Computed values

| crystal | symmetry | functional | result |
|---|---|---|---|
| monoclinic In5Sn2 | C2/m, no. 12 | r2SCAN meta-GGA | ΔH_f 0.06 eV atom⁻¹ |
| tetragonal Sc2FeRh9 | P4/mmm, no. 123 | r2SCAN meta-GGA | Drude plasma frequency 4.86 eV; square root of the mean-square Fermi velocity 4.00 ×10⁵ m/s; product of resistivity and mean free path 9.35 ×10⁻¹⁶ Ω m²; plasma frequency along the direction where it is lowest 4.15 eV; ħω_p (max) 5.18 eV; product of resistivity and electron mean free path along the most favourable axis 8.46 ×10⁻¹⁶ Ω m² |
| BaPbF4 | P4/mmm | r2SCAN shifted to the HSE06 gap + SOC | refractive index perpendicular to the c axis at 589 nm 1.69; index of refraction along c at a wavelength of 589 nm 1.68 |
| YFe4Ge2 | P42/mnm | r2SCAN meta-GGA | yttrium electric field gradient (V_zz) 2.37 ×10²¹ V/m²; η_Q(Y) 0.15; iron electric field gradient (V_zz) 0.68 ×10²¹ V/m²; η_Q(Fe) 0.46; germanium electric field gradient (V_zz) -1.17 ×10²¹ V/m²; η_Q(Ge) 0.42 |